r²SCAN+rVV10 run on Cu4MnSb2 (R-3m) finished: largest site-resolved magnetic moment = 4.20 μB, magnetic polarization J = 0.43 T, Fermi-level spin polarization magnitude = 27 %, energy of the lowest non-ferromagnetic order relative to the ferromagnetic state = 18 meV per magnetic atom
r2SCAN meta-GGA run on Mo2ScRbO8 (P-3m1) finished: ρ = 3.38 g/cm^3, decomposition energy (negative if stable) = -18 meV per atom, cohesion energy = 5.81 eV/atom